Simulation summary

cubic Laves phase GdNi$_{2}$; r²SCAN; calculated E$_{gap}$ 0.0 eV
Zr$_{3}$Ge (I$\bar{4}$); r²SCAN; calculated E$_{gap}$ 0.0 eV; vs experiment: Zr3Ge (tP32 (Ti3P), P42/n): band gap 0 eV (a metal, no gap)
AgCu$_{2}$AsTe$_{4}$ (I$\bar{4}$2m); r2SCAN+rVV10; calculated E$_{gap}$ 0.0 eV
Fr$_{2}$TlAsCl$_{6}$ (Fm$\bar{3}$m); HSE06; calculated E$_{gap}$ 1.9 eV
Pu3HfO7 (Cmcm); r2SCAN+U; calculated E$_{gap}$ 0.2 eV
YTa2Ge2 (I4/mmm); r²SCAN; calculated E$_{gap}$ 0.0 eV
MnSn2SbTe5 (Cmc21); HSE06; calculated E$_{gap}$ 0.1 eV
Na$_{2}$PSe$_{2}$S (C2/m); HSE06; calculated E$_{gap}$ 2.9 eV